DFT results

Formula & Space group & System & Theory & Remark & Result \\
\hline
GeSc$_4$Te$_7$ & P-3m1, #164 & +1.6% biaxial strain in the (0001) plane, other dimensions held & rev-vdW-DF2 & - & mean distance to the nearest neighbour 2.905 Å; shortest distance from Te to its first shell of neighbours 2.850 Å; longest distance from Te to its first shell of neighbours 3.075 Å \\
ZrSnS$_4$ & P3m1, #156 & - & PBE+D3(BJ) & - & formation energy -1.09 eV/atom \\
ordered Ge$_{0.25}$Si$_{0.75}$O$_2$ & C2, #5 & - & rigid-ion Morse (force field) & - & volume 14.5 Å³/atom \\
IrNi3Ge2Si2 & Pm & +3% biaxial strain in the (001) plane & DFT (PBE) & - & density of states within about 0.2 eV of the Fermi level 0.321 states/eV per atom; energy relative to the unstrained cell 17.19 meV/atom; mean in-plane stress, positive in tension 6.471 GPa \\
Tl3AsSe3 & R3m & -2% biaxial strain in the (10-10) plane & DFT (PBE) & without LO-TO splitting & highest zone-center phonon frequency 231 cm-1 \\
ordered PbSe$_{0.5}$S$_{0.5}$ & - & sheet & r2SCAN meta-GGA & - & electron affinity 2.69 eV \\
Cd$_2$HgSeTe$_2$ & P3m1, #156 & +0.75% biaxial strain in the (0001) plane & Stillinger-Weber (force field) & - & volume 32.2 Å³/atom \\
Ge$_2$Si & I-4m2, #119 & +2% biaxial strain in the (001) plane & HSE06@PBE & - & calculated band gap 0.67 eV \\
HfHg2 & Fd-3m & - & r2SCAN meta-GGA & without LO-TO splitting & highest zone-center phonon frequency 214 cm-1 \\
Rb2AgSb & Cmcm & +0.8% biaxial strain in the (100) plane & DFT (PBEsol) & - & lattice constant a 10.87 Å; lattice constant b 8.394 Å; lattice constant c 6.496 Å; density 4.487 g/cm³; mean distance to the nearest neighbour 3.185 Å; shortest distance from Ag to its first shell of neighbours 2.679 Å \\
AlB5N6 & P-62m & +3% uniaxial strain along [1-100] & GFN1-xTB (tight binding) & - & volume 10.3 Å³/atom \\
AgIn & C2/m, #12 & - & r2SCAN meta-GGA & - & volume 21.1 Å³/atom \\